DFT results

Formula  Method  Remark  Result
volume diffusion of nitrogen in copper  DFT (r2SCAN)  this method missed its lab check  activation energy for diffusion (including any defect formation energy) 1.08 eV
Ti diffusion along the bcc Mo Σ3[1-10](112) STGB  DFT-PBEsol  the same calculation in r2SCAN missed its lab check  activation enthalpy of diffusion in the [1-10] direction, including any defect formation enthalpy 4.07 eV; activation enthalpy of diffusion in the [11-1] direction, including any defect formation enthalpy 3.93 eV; minimum activation energy over directions, referenced to bulk diffusion -0.45 eV; activation energy in the easiest direction minus the bulk value, plus the segregation energy -0.34 eV
intergranular diffusion of Al along the Σ5 (210)[001] symmetrical tilt boundary in fcc Rh  RPBE  the same calculation in r2SCAN missed its lab check  activation enthalpy of diffusion in the [001] direction, including any defect formation enthalpy 1.60 eV; activation enthalpy of diffusion in the [1-20] direction, including any defect formation enthalpy 2.08 eV; minimum activation energy over directions, referenced to bulk diffusion -1.61 eV; activation energy in the easiest direction minus the bulk value, plus the segregation energy -1.88 eV
Zn diffusion in bulk hcp Ru  DFT-PBEsol  the same calculation in r2SCAN missed its lab check  activation energy for diffusion (including any defect formation energy) 4.98 eV